Calculated properties

Within DFT (r2SCAN), a Cl_{Se} center (next to 3 Cu and 1 Ge) in orthorhombic copper germanium selenide (1-in-15 replacement) is found to have a substitution energy of 0.07 eV.

Zr substituting for Co in CoSn2 in I4/mcm (1 in 8) was studied in AM05 (remark: doubtful: it includes the strain energy of another functional's geometry), where its substitution energy equals 0.17 eV.

Within DFT (r2SCAN), a Mo_{Nb} center in monoclinic niobium vanadium oxide NbVO5 in No. 12 (1-in-6 replacement) (remark: doubtful: it includes the strain energy of another functional's geometry) is found to have a substitution energy of 2.76 eV.

Within DFT (r2SCAN), a Ta_{V} center in monoclinic copper(II) orthovanadate (Cu3V2O8) in No. 14 (1-in-4 replacement) (remark: not the ground state) is found to have a substitution energy of -1.04 eV.

An Ag_{Au} center in monoclinic intermetallic Pt3Au in No. 12 (1-in-9 replacement) was studied in SG4 (remark: doubtful: it includes the strain energy of another functional's geometry), where its substitution energy equals -0.20 eV.

A Ti_{Zr} center in tetragonal intermetallic Zr2Pd9Cu in No. 123 (1-in-4 replacement) was studied in hybrid DFT (HSE06), where its substitution energy equals 0.98 eV.

Si substituting for Ge in Fe2AlGe in Fm-3m (1 in 8) was studied in PET-OMat-S (machine-learned potential), where its substitution energy equals -0.93 eV.

A Gd_{Ru} center in hcp ruthenium in No. 194 (1-in-36 replacement) was studied in MACE-MPA-0 (machine-learned potential), where its substitution energy equals 1.72 eV.

Within DFT (PBEsol), an Au_{Co} center in hexagonal intermetallic SrCo2Al9 in No. 191 (1-in-4 replacement) is found to have a substitution energy of 1.66 eV.

An Au_{Pd} center in monoclinic intermetallic SrPdIn4 in No. 11 (1-in-4 replacement) was studied in hybrid DFT (HSE06) (remark: doubtful), where its substitution energy equals 0.67 eV.

A Br_{N} center in cubic gallium nitride (1-in-16 replacement) was studied in DFT (PBEsol), where its substitution energy equals 4.95 eV.

Cu substituting for Ti (site 2 of 2) in D024 TiPt3 in P63/mmc (1 in 8) was studied in r²SCAN+rVV10, where its substitution energy equals 2.80 eV.